- Mg17RhAl11 (Cm): r2SCAN electrons per atom (filled shells, Rh 4d) 8.8, band centre from the Fermi level (filled shells, Rh 4d) -2.60 eV, electrons per atom (filled shells, Al 3p) 3.1, band centre from the Fermi level (filled shells, Al 3p) -3.17 eV
- LaPdPtZn₂ (Imm2): r2SCAN electrons per atom (filled shells, La 5d) 2.3, band centre from the Fermi level (filled shells, La 5d) -2.75 eV, electrons per atom (filled shells, La 4f) 0.2, band centre from the Fermi level (filled shells, La 4f) -2.21 eV, electrons per atom (filled shells, Pd 4d) 9.5, band centre from the Fermi level (filled shells, Pd 4d) -2.90 eV
- C₄HF₃N₂O (P2₁/c): r²SCAN+rVV10 electrons per atom (filled shells, N 2p) 3.4, band centre from the valence band top (filled shells, N 2p) -5.12 eV, electrons per atom (filled shells, F 2p) 5.1, band centre from the valence band top (filled shells, F 2p) -6.25 eV
- Br₂Cs₂I₄Pa (C2/m): r²SCAN+rVV10 electrons per atom (filled shells, Cs 5p) 6.0, band centre from the valence band top (filled shells, Cs 5p) -8.82 eV, electrons per atom (filled shells, Pa 6d) 2.4, electrons per atom (filled shells, Pa 5f) 1.8, band centre from the valence band top (filled shells, Pa 5f) -1.07 eV, electrons per atom (filled shells, I 5p) 5.4
- PdPtSc (P6₃/mmc): r2SCAN electrons per atom (filled shells, Sc 3d) 1.7, band centre from the Fermi level (filled shells, Sc 3d) -3.06 eV, electrons per atom (filled shells, Pd 4d) 9.3, band centre from the Fermi level (filled shells, Pd 4d) -3.50 eV, electrons per atom (filled shells, Pt 5d) 9.0, band centre from the Fermi level (filled shells, Pt 5d) -3.35 eV
- AuBaGa₂Sn (I4mm): r2SCAN electrons per atom (filled shells, Ba 5p) 5.9, band centre from the Fermi level (filled shells, Ba 5p) -13.67 eV, electrons per atom (filled shells, Au 5d) 9.6, band centre from the Fermi level (filled shells, Au 5d) -4.95 eV, electrons per atom (filled shells, Ga 4s) 1.4, band centre from the Fermi level (filled shells, Ga 4s) -5.80 eV
- Al₂InY₈ (Immm): r2SCAN electrons per atom (filled shells, Y 4d) 2.0, band centre from the Fermi level (filled shells, Y 4d) -1.16 eV, electrons per atom (filled shells, In 5s) 1.1, band centre from the Fermi level (filled shells, In 5s) -5.66 eV, electrons per atom (filled shells, In 5p) 2.6, band centre from the Fermi level (filled shells, In 5p) -1.66 eV
- GaRu₂Sc₄Zn (R3̄m): r2SCAN electrons per atom (filled shells, Sc 3d) 1.9, band centre from the Fermi level (filled shells, Sc 3d) -1.93 eV, electrons per atom (filled shells, Ru 4d) 7.5, band centre from the Fermi level (filled shells, Ru 4d) -2.06 eV, electrons per atom (filled shells, Zn 3d) 9.9, band centre from the Fermi level (filled shells, Zn 3d) -7.40 eV
- CuSb (P63/mmc): r2SCAN electrons per atom (filled shells, Cu 3d) 9.7, band centre from the Fermi level (filled shells, Cu 3d) -3.66 eV, electrons per atom (filled shells, Sb 5s) 1.8, band centre from the Fermi level (filled shells, Sb 5s) -9.48 eV, electrons per atom (filled shells, Sb 5p) 3.5, band centre from the Fermi level (filled shells, Sb 5p) -3.64 eV
- AlPtRh (Pnma): r2SCAN electrons per atom (filled shells, Rh 4d) 8.4, band centre from the Fermi level (filled shells, Rh 4d) -2.55 eV, electrons per atom (filled shells, Pt 5d) 9.0, band centre from the Fermi level (filled shells, Pt 5d) -3.86 eV, electrons per atom (filled shells, Al 3p) 2.1, band centre from the Fermi level (filled shells, Al 3p) -4.40 eV
- Bi₃PZr₅ (P6₃/mcm): r2SCAN electrons per atom (filled shells, P 3p) 3.7, band centre from the Fermi level (filled shells, P 3p) -4.24 eV
- B₂Ir₂La (Fddd): r2SCAN electrons per atom (filled shells, B 2p) 2.4, band centre from the Fermi level (filled shells, B 2p) -4.44 eV
- C₂CeLiN₄ (P2₁/m): r2SCAN electrons per atom (filled shells, N 2p) 3.9, band centre from the valence band top (filled shells, N 2p) -4.95 eV
- CuPdZn (P2₁/m): r2SCAN electrons per atom (filled shells, Pd 4d) 9.6, band centre from the Fermi level (filled shells, Pd 4d) -3.15 eV, electrons per atom (filled shells, Cu 3d) 9.8, band centre from the Fermi level (filled shells, Cu 3d) -2.80 eV, electrons per atom (filled shells, Zn 3d) 10, band centre from the Fermi level (filled shells, Zn 3d) -7.49 eV
- K3Ho(PO4)2 (P21/m): r2SCAN electrons per atom (filled shells, K 3p) 6.0, band centre from the valence band top (filled shells, K 3p) -11.42 eV, electrons per atom (filled shells, Ho 5d) 1.2, band centre from the valence band top (filled shells, Ho 5d) -3.43 eV, electrons per atom (filled shells, P 3p) 1.1, band centre from the valence band top (filled shells, P 3p) -4.76 eV
- LaMgPd (Pmma): r2SCAN electrons per atom (filled shells, La 5d) 2.4, band centre from the Fermi level (filled shells, La 5d) -1.89 eV, electrons per atom (filled shells, La 4f) 0.2, band centre from the Fermi level (filled shells, La 4f) -1.81 eV, electrons per atom (filled shells, Pd 4d) 9.4, band centre from the Fermi level (filled shells, Pd 4d) -3.35 eV
- Ca2Zn6Sn (P-3m1): r2SCAN electrons per atom (filled shells, Zn 3d) 10, band centre from the Fermi level (filled shells, Zn 3d) -7.67 eV, electrons per atom (filled shells, Sn 5s) 1.7, band centre from the Fermi level (filled shells, Sn 5s) -7.78 eV, electrons per atom (filled shells, Sn 5p) 4.2, band centre from the Fermi level (filled shells, Sn 5p) -2.89 eV
- ordered Rb₀.₅K₁.₅O₃ (R3̄c): r2SCAN electrons per atom (filled shells, Rb 4p) 6.0, band centre from the Fermi level (filled shells, Rb 4p) -11.21 eV, electrons per atom (filled shells, K 3p) 6.0, band centre from the Fermi level (filled shells, K 3p) -13.72 eV, electrons per atom (filled shells, O 2p) 4.4, band centre from the Fermi level (filled shells, O 2p) -4.15 eV
- C₁₆H₁₃N₃O₄S₂ (P1̄): r²SCAN+rVV10 electrons per atom (filled shells, N 2p) 3.5, band centre from the valence band top (filled shells, N 2p) -3.73 eV, electrons per atom (filled shells, S 3p) 1.6, band centre from the valence band top (filled shells, S 3p) -6.98 eV
- Ca₄ScSe₅ (I4/mmm): r²SCAN+rVV10 electrons per atom (filled shells, Sc 3d) 1.8, band centre from the Fermi level (filled shells, Sc 3d) -2.98 eV, electrons per atom (filled shells, Se 4p) 5.3, band centre from the Fermi level (filled shells, Se 4p) -4.29 eV
- Cd2Sb3Br (C2/c): r²SCAN+rVV10 electrons per atom (filled shells, Cd 4d) 10, band centre from the valence band top (filled shells, Cd 4d) -8.47 eV, electrons per atom (filled shells, Sb 5s) 1.8, band centre from the valence band top (filled shells, Sb 5s) -8.83 eV, electrons per atom (filled shells, Sb 5p) 3.6, band centre from the valence band top (filled shells, Sb 5p) -2.18 eV
- AcF₂O₄Tc (P1): r2SCAN electrons per atom (filled shells, O 2p) 4.6, band centre from the valence band top (filled shells, O 2p) -1.68 eV, electrons per atom (filled shells, F 2p) 5.6, band centre from the valence band top (filled shells, F 2p) -1.15 eV
- As₄Co₃Cr (Pm): r2SCAN electrons per atom (filled shells, As 4p) 3.6, band centre from the Fermi level (filled shells, As 4p) -4.28 eV
- CuO₃Y (P6₃cm): r2SCAN electrons per atom (filled shells, Y 4d) 1.1, band centre from the Fermi level (filled shells, Y 4d) -3.58 eV, electrons per atom (filled shells, Cu 3d) 9.1, band centre from the Fermi level (filled shells, Cu 3d) -3.14 eV, electrons per atom (filled shells, O 2p) 4.9, band centre from the Fermi level (filled shells, O 2p) -3.06 eV